First-principles data

We ran r2SCAN meta-GGA on an ordered alloy formed by replacing 1 out of every 8 Ga atoms with Sn in gallium arsenide (GaAs) (#216) (cell formula Ga₇SnAs₈, SG F4̄3m, charge 0, tensile axis [111], other σij = 0) and found that its strain energy (at 15% tensile strain) is 132.3 meV/atom, its strain energy (at 16.4% tensile strain) is 154.6 meV/atom, its strain energy (at 17.5% tensile strain) is 171.0 meV/atom, its strain energy (at 18.1% tensile strain) is 180.5 meV/atom, its strain energy (at 18.8% tensile strain) is 189.9 meV/atom and its strain energy (at 20% tensile strain) is 207.3 meV/atom.

We ran ωB97M-V/SMD//B3LYP-D4 with 12 explicit outer waters plus a DLPNO-CCSD(T) correction found without them on the formation of [WO₂(C₂H₃O₂)(OH)(H₂O)₂] and H₂O from [WO₂(OH)₂(H₂O)₂] and C₂H₄O₂ in aqueous solution (ligand, in any protonation state: acetate) (remark: not checked against measurements, and ωB97M-V/SMD's mean absolute error on binding constants is 2.5 log units) and found that its log10 of the equilibrium constant at 25 °C is 1.8.

We ran HISS on C_i near SiO₂ on polar-face 4H-SiC (model 3) (1.5 Å into the 4H-SiC from interface 1, the Si face, (0001), of 4H-SiC against SiO₂, bonded to 2 C + 1 Si at charge +2, bonded to 1 C + 3 Si at charge -2) (remark: one site in one model; its depth differs with its charge; the same calculation in HSE06 missed its lab check) and found that its effective correlation energy U (charge -1) is 0.77 eV.

When Nb on Pd's site in free-standing monolayer PdSe2 (pentagonal) is calculated with r2SCAN+rVV10 + spin-orbit coupling (remark: the same atoms are lower as another defect; such values missed their lab check), the transition level above valence band (0/-1) is 1.39 eV, the transition level below conduction band (0/-1) is 0.21 eV, the transition level relative to the vacuum level (0/-1) is -4.22 eV, the transition level above valence band (-1/-2) is 2.55 eV, the transition level below conduction band (-1/-2) is -0.95 eV and the transition level relative to the vacuum level (-1/-2) is -3.05 eV.